Simulation summary

compound; system; method; remark; excess s-electron population in the atomic sphere over that of the same atom in the absence of the defect
amorphous InGaZnO4; "Ga atom (with a share of the trapped electrons; neighbours O at 1.81, 1.83 and 1.96 Å; nearest metal Ga at 2.60 Å; 1.56 Å from the defect) at an O vacancy (charge 0; the missing O was bonded to 2 Ga and 1 Zn; nearest metals Ga at 1.6 Å, Ga at 1.6 Å, Zn at 2.0 Å, Zn at 3.8 Å and In at 3.8 Å)"; r²SCAN; a learned potential made the glass; 0.06